Calculated properties

| Crystal | Space group | Case | Theory | Result |
|---|---|---|---|---|
| barium nickel ruthenium oxide (Ba2NiRuO6) | Fm-3m | ruthenium-99 Mössbauer spectra | DFT (r2SCAN) | Ru isomer shift δ (vs. Ru metal) 0.19 mm/s; Mössbauer quadrupole coupling of ruthenium 0.00 mm/s |
| C8H4CuN2O4 | Pnma | - | r²SCAN+rVV10 | formation energy from the elements -0.26 eV per atom |
| manganese palladium arsenide (Mn2Pd8As) | P4/mmm | - | DFT (r2SCAN) | K0 159 GPa |
| C2H6MgO6 | P21/c | - | r²SCAN+rVV10 | average Bader charge of Mg 1.78 e; average Bader charge of H 0.46 e; average Bader charge of C 1.70 e; average Bader charge of O -1.32 e |